When a Zr dopant on a Be site in wurtzite BeO [No. 186] is calculated with DD-RSH-CAM (remark: less sure for a partly filled d or f shell; the host's gap may be too wide), the transition level above valence band (+2/+1) is 6.38 eV, the transition level below conduction band (+2/+1) is 5.30 eV, the transition level above valence band (+1/0) is 7.75 eV, the transition level below conduction band (+1/0) is 3.92 eV, the transition level above valence band (-2/-4) is 10.04 eV and the transition level below conduction band (-2/-4) is 1.63 eV. When the migration of a substitutional Pt impurity atom into a neighboring V_Ir in Ir [No. 225] (jump vector (0, 0.5, 0.5) in fractional coordinates, jump length 2.72 Å) is calculated with RPBE (remark: not checked against measurements), the energy barrier is 1.80 eV. When the reaction Ru(dmbd)(CO)3 → Ru(dmbd)(CO)2* + CO (Ru(dmbd)(CO)3 = tricarbonyl(2,3-dimethylbutadiene)ruthenium) on β-Si3N4(0001) with 6.0 OH/nm² and 6.0 NH/nm² (at a gas pressure of 10 Pa, in a 1.50 nm² simulation cell) is calculated with transition-state theory on HSE06-D3(BJ)//r2SCAN+rVV10 (remark: r2SCAN+rVV10 missed its lab check on sticking probabilities; the slab has a lower form; with estimated vibrations), the log10 of the net rate per site in s⁻¹, ignoring competing reactions (150 °C) is -12.4, the log10 of the net rate per site in s⁻¹, ignoring competing reactions (250 °C) is -10.3, the log10 of the net rate per site in s⁻¹, ignoring competing reactions (350 °C) is -8.8 and the log10 of the net rate per site in s⁻¹, ignoring competing reactions (450 °C) is -7.7. When a free-standing (111) film of 4 cation layers cut from monoclinic (P21/c) Hf0.5Zr0.5O2 (Hf and Zr in alternate planes, bare) is calculated with PBEsol on r2SCAN+rVV10 geometries (remark: not checked against measurements), the surface energy (mean of both faces) is 1.34 J/m², the energy relative to the bulk monoclinic (P21/c) phase is 513.7 meV per cation and the magnitude of the difference between its faces' vacuum levels is 0.00 eV.